Formula	Symmetry	Theory	Result
Ni2PdAl2	No. 139	r2SCAN	crystal density 7.43 g/cm3; E_hull (compound itself excluded from the hull) 44 meV atom⁻¹; cohesive energy (E_coh) 4.75 eV atom⁻¹; N(E_F) 0.39 per eV per atom
Zr3SnO8	No. 121	r2SCAN	crystal density 6.32 g/cm3; cohesive energy (E_coh) 6.81 eV atom⁻¹